1. SrPdIn in Pnma: r²SCAN Bader volume averaged over Sr sites 19.7 Å³, Bader volume averaged over Pd sites 28.7 Å³, Bader volume averaged over In sites 26.4 Å³
2. Ca2BiTaO6 in Cmc21: r²SCAN Bader volume averaged over Ca sites 12.1 Å³, Bader volume averaged over Bi sites 20.5 Å³, Bader volume averaged over Ta sites 12.2 Å³, Bader volume averaged over O sites 16.3 Å³